Simulation summary

crystal, space group, method, result, lab value
rock-salt SrO, Fm-3m, r2SCAN meta-GGA, density ρ 5.01 g cm⁻³; E_hull (compound itself excluded from the hull) -830 meV atom⁻¹; crystal binding energy relative to isolated atoms 5.29 eV atom⁻¹, "density = 5.009 g/cm³ (rock salt, polycrystal), cohesive energy = 240 kcal/mol"
monoclinic calcium pyrotantalate, #4, r2SCAN meta-GGA, density ρ 6.55 g cm⁻³; E_hull (compound itself excluded from the hull) -9 meV atom⁻¹; crystal binding energy relative to isolated atoms 6.96 eV atom⁻¹, -
orthorhombic AlH5Rb2, #62, r2SCAN meta-GGA, density ρ 2.80 g cm⁻³; E_hull (compound itself excluded from the hull) 6 meV atom⁻¹; crystal binding energy relative to isolated atoms 2.40 eV atom⁻¹, -
tetragonal CoGa4GeTb, #123, r2SCAN meta-GGA, density ρ 7.89 g cm⁻³; E_hull (compound itself excluded from the hull) 37 meV atom⁻¹; DOS at the Fermi level 0.45 per eV per atom, -
rhombohedral Pb2STe, #166, r2SCAN meta-GGA, density ρ 7.81 g cm⁻³; E_hull (compound itself excluded from the hull) 24 meV atom⁻¹; crystal binding energy relative to isolated atoms 3.28 eV atom⁻¹, -
orthorhombic GeSe2Sr, #26, r2SCAN+rVV10, density ρ 5.12 g cm⁻³; E_hull (compound itself excluded from the hull) 42 meV atom⁻¹; crystal binding energy relative to isolated atoms 4.15 eV atom⁻¹, -
tetragonal GaSe4Th5, #87, r2SCAN meta-GGA, density ρ 9.55 g cm⁻³; E_hull (compound itself excluded from the hull) 3 meV atom⁻¹; crystal binding energy relative to isolated atoms 5.79 eV atom⁻¹; DOS at the Fermi level 0.60 per eV per atom, -
cubic Cu3Mn4O12Th, #204, r2SCAN meta-GGA, density ρ 7.02 g cm⁻³; E_hull (compound itself excluded from the hull) 9 meV atom⁻¹; crystal binding energy relative to isolated atoms 5.23 eV atom⁻¹; DOS at the Fermi level 0.21 per eV per atom, -